Calculated properties

ZnInGaSe3Te (space group P1), P1 order with 67% unlike pairs / DFT-HSE06 / ΔE relative to the P1 ordered structure (100% unlike pairs) 6.365 meV atom⁻¹